Simulation summary

Crystal & Symmetry & Theory & Remark & Excess enthalpy over a mechanical mixture of I4mm K$_2$BrClF$_2$ and I4mm K$_2$IClF$_2$ [meV per atom] \\
\hline
K$_4$IBrCl$_2$F$_4$ & Amm2 & HSE12s & doubtful: it includes the strain energy of another functional's geometry & -3.039 \\